Computed values

When an aluminum dopant on a silicon site (Al_{Si}) (site 1 of 4) in tetragonal Ca₃LaSi₈ (space group #115) (with 6.25% aluminum) is calculated with PBE, the density of states within about 0.4 eV of the Fermi level is 0.316 states/eV per atom. When rhombohedral ordered Cd₀.₅Zn₀.₅S(11-20) (space group #160) (film 6.0 angstroms in thickness) is calculated with WC, the electron affinity is 3.80 eV. When orthorhombic TiNiSi(001) (space group #62) (film 14.1 angstroms in thickness) is calculated with SevenNet-0 (machine-learned potential), the surface energy is 2.03 J/m². We ran HSE06@PBE on a sheet of Bi2Sb2Se3Te3 and found that its electron affinity is 4.72 eV. We ran PBEsol on trigonal Ga₅AlAs₅Sb (space group #156) and found that its formation energy is -0.27 eV per atom. We ran LDA on WGeSi (space group Ibam) (remark: doubtful: it includes the strain energy of another functional's geometry) and found that its formation energy is -0.21 eV per atom. When a two-dimensional crystal of monoclinic ordered SnS₁.₅Se₀.₅ (space group #6) (1-layer-thick film) is calculated with LDA, the hole mass (harmonic mean over directions) is 0.446 m_e. We ran LDA on a neutral hafnium vacancy (V_{Hf}) in rhombohedral HfZrCN (space group #160) (28-atom host supercell) and found that its density of states within about 0.4 eV of the Fermi level is 0.181 states/eV per atom. We ran r2SCAN on orthorhombic MoReS₂Te₂(110) (space group #44) (film 5.0 angstroms in thickness) and found that its density of states within about 0.2 eV of the Fermi level is 0.482 states/eV per atom. When rhombohedral MgPbSeTe (space group #160) is calculated with r2SCAN, the formation energy is -0.86 eV per atom. When FeSi-type PtAl is calculated with PBE (remark: doubtful), the density of states within about 0.2 eV of the Fermi level is 0.183 states/eV per atom. We ran LDA on orthorhombic PdNiGe₂(010) (space group #26) (film 5.9 angstroms in thickness) and found that its mean distance to the nearest neighbour is 2.384 Å, its distance between the film's outermost nuclei is 4.657 Å and its shortest distance between two atoms is 2.370 Å. When monoclinic HfGeZrTiO₈ (space group #3) is calculated with SevenNet-l3i5 (machine-learned potential), the formation energy is -2.83 eV per atom. When Mn2ZrTiO6 (space group R3) is calculated with BLYP, the largest spin moment on one atom is 4.391 μB. We ran PET-OMAD-S (machine-learned potential) on a neutral titanium vacancy (V_{Ti}) (site 3 of 3) in orthorhombic Ti₃NbC₂ (space group #44) (24-atom supercell, elemental reference states) and found that its formation energy is 4.68 eV. When hexagonal chromium mononitride(11-20) (space group #187) (film 6.7 angstroms in thickness) is calculated with SevenNet-0 (machine-learned potential), the surface energy is 1.57 J/m². We ran MACE-MPA-0 (machine-learned potential) on a neutral Al vacancy (site 5 of 5) in Al5GaAs2Sb4 (space group C2) (36-atom cell, from the pure elements) and found that its formation energy is 1.91 eV. When a neutral niobium antisite on the titanium site (Nb_{Ti}) in tetragonal HfTiNbN₃ (space group #107) (30-atom supercell, elemental reference states) is calculated with PBE (remark: doubtful: it includes the strain energy of another functional's geometry), the formation energy is 1.36 eV. When rhombohedral Y₂Ni₂BiSb (space group #160) is calculated with r2SCAN, the mean electron effective mass is 0.74 electron masses. We ran PBE on C substituting for N (site 5 of 6) in InAlN2 (space group P3m1) (5.56% C) and found that its calculated gap between filled and empty levels is 0.000 eV. We ran PBEsol on rhombohedral ordered GaP₀.₂As₀.₈(11-20) (space group #160) (film 6.0 angstroms in thickness) and found that its electron affinity is 4.90 eV. When orthorhombic ordered Ba₀.₅Sr₀.₅FCl(110) (space group #74) (film 6.5 angstroms in thickness) is calculated with revTPSS, the calculated smallest direct gap is 5.378 eV. When orthorhombic ordered SnS₀.₅Se₀.₅(100) (space group #31) (film 4.1 angstroms in thickness) is calculated with PBEsol, the electron affinity is 4.11 eV. We ran PBEsol on monoclinic ordered In₀.₅GaAl₁.₅PN₂ (space group #8) and found that its mean distance from P to its 4 nearest neighbours is 2.289 Å and its mean distance from N to its 4 nearest neighbours is 2.030 Å. We ran PBE on a sheet of C and found that its work function is 4.25 eV. We ran PBEsol on VSiC2 (space group P3m1) and found that its volume is 10.8 Å³ per atom. When a nickel dopant on a silver site (Ni_{Ag}) (site 1 of 2) in tetragonal LiAg₃ (space group #139) (with 16.7% nickel) is calculated with PBEsol+SOC, the density of states within about 0.4 eV of the Fermi level is 0.374 states/eV per atom. We ran PBE+D3(BJ) on monoclinic SnSSe (space group #12) and found that its mean spacing of the layers is 5.912 Å. When Ga substituting for Cd in CdS (space group I4/mmm) (under +3% of biaxial strain in the (001) plane, 1 in 16) is calculated with PBEsol, the lattice constant a is 3.937 Å, the lattice constant c is 5.260 Å, the mean distance from the doped site to its 6 nearest neighbours is 2.583 Å and the change in volume per atom is -0.566 %. When a neutral hydrogen interstitial (Hᵢ) in tetragonal scandium mononitride (space group #139) (N-rich chemical potentials, 32 atoms per supercell, biaxial ε_∥ = +1.6% in (001)) is calculated with WC (remark: doubtful: it includes the strain energy of another functional's geometry), the formation energy is 0.68 eV. We ran r2SCAN on the (101) surface of WGe2 (space group I4/mmm) (9.3 Å film) (remark: doubtful: it includes the strain energy of another functional's geometry) and found that its surface energy is 1.57 J/m². When B3 beryllium sulphide(110) (film 15.5 angstroms in thickness) is calculated with SCAN, the ionization potential is 6.77 eV.